First-principles data

According to GGA-PBEsol, tetragonal Tl2TeO4 (I4/mmm) has a bulk modulus of 58 GPa.

At the r2SCAN0 level, tetragonal BaZrSe3 (I4/mcm) shows a theoretical band gap of 2.22 eV.

According to r2SCAN+rVV10, trigonal GePbC (P-3m1) has a volume of 20.2 Å³/atom.

At the vdW-DF2 level, rhombohedral Cu2CrCl6 (R3) shows a magnetic moment of 0.22 μB/atom.

At the GGA-PBEsol level, CoNi3Mn2 (P3m1) shows a theoretical band gap of 0.00 eV.

At the MACE-MPA-0 (machine-learned potential) level, monoclinic ordered Si0.5Ge0.5S2 (C2) shows a volume of 24.3 Å³/atom.

According to r²SCAN, monoclinic In2Ga2GeO8 (C2/m) (-2% biaxial strain parallel to (001)) has an electron effective mass of 0.26 m_e.

According to r²SCAN, Cs2KSnOF5 (I4mm) has an electron effective mass of 0.56 m_e.